Simulation summary

crystal & theory & remark & adsorption Gibbs free energy ΔG_ads(T, p) at T = 200 °C and p = 10 Pa, harmonic approximation [eV] & adsorption Gibbs free energy ΔG_ads(T, p) at T = 300 °C and p = 10 Pa, harmonic approximation [eV] & adsorption Gibbs free energy ΔG_ads(T, p) at T = 400 °C and p = 10 Pa, harmonic approximation [eV] \\
\hline
H2 adsorbed on Mo(110) & rev-vdW-DF2 & this method missed its lab check on binding energies & 0.54 & 0.73 & 0.92 \\
Si-terminated MoSi2(10-11) slab (hexagonal bulk structure) with CH3C(CH2)CH3 adsorbed & rev-vdW-DF2 & this method missed its lab check on binding energies & 0.05 & 0.33 & 0.60 \\